Simulation summary

LaPt₂(111)/K₂Se(111) interface
functional: r²SCAN+rVV10 with HSE06 band edges
remark: this method failed a lab check: a barrier's change between two metals on one substrate
electron barrier: 0.0328 eV
hole barrier: 2.93 eV

CuSe₂(010) on an AlSb(110) substrate, lattice match 2
functional: r²SCAN+rVV10
remark: this method failed a lab check: work of separation
work of separation: 0.651 J/m²

ZnBe₃O₄ [I-42m, no. 121]
functional: DFT-r2SCAN
density: 4.10 g/cm³
energy above competing phases: 83 meV/atom
cohesive energy: 5.59 eV/atom

Mg(BF4)2 [P4/nnc]
functional: DFT-HSE06
theoretical least direct gap: 10.43 eV

Ir(111) on an IrF₃(01-12) substrate
functional: r²SCAN+rVV10
shortest distance across: 2.03 Å
interface dipole: -1.81 eV

Hf3P [Cmcm], (112) surface
functional: DFT-r2SCAN
surface energy: 2.08 J/m²

Li₃Ga₂BTe₂S₄ [I-42d, no. 122]
functional: DFT-r2SCAN
shear modulus: 24 GPa
Young's modulus: 60 GPa

PtSeS on HfSeS
functional: r²SCAN+rVV10 with HSE06 band edges
electron barrier from the lower sheet into the upper: 0.129 eV

Cu₃PSe₄(010) on a Rb₂HgO₂(101) substrate
functional: r²SCAN+rVV10
work of separation: 0.265 J/m²
shortest distance across: 3.29 Å
interface dipole: 1.13 eV

Li₂O(111) on a SrF₂(111) substrate
functional: r²SCAN+rVV10
work of separation: 0.330 J/m²
shortest distance across: 1.99 Å
interface dipole: -0.120 eV

Co(0001) bonded to Pb-ended PbTiO₃(100)
functional: r²SCAN+rVV10
remark: this method failed a lab check: a work of adhesion's change between two substrates
work of separation: 1.04 J/m²
work of adhesion (at most twice the metal's surface energy): 1.04 J/m²
contact angle: 126 degrees

NiCuAl₃ [P2/m, no. 10]
functional: DFT-r2SCAN
density: 4.83 g/cm³
energy above competing phases: 9 meV/atom
cohesive energy: 4.31 eV/atom
states at Fermi level: 0.19 per eV per atom